{"compound": "Rb2LiRhH6", "space_group": "P-3m1", "method": "DFT (r2SCAN)", "ΔEf [eV per atom]": -0.47}